Simulation summary

Within rSCAN, orthorhombic TiNbMn2Fe2 (space group Cmc21) (remark: doubtful: it includes the strain energy of another functional's geometry) is found to have a formation energy referenced to the P63mc phases of TiNbFe4 and TiNbMn4 of 71.33 meV/atom.